Calculated properties

When Ir$_{18}$FeSn$_{17}$ in R3m is calculated with DFT-PBEsol, the DOS within ~0.4 eV of E$_F$ is 0.482 states/eV per atom, the spin polarization near the Fermi level is -3.16 % and the largest on-site spin moment is 3.083 μB.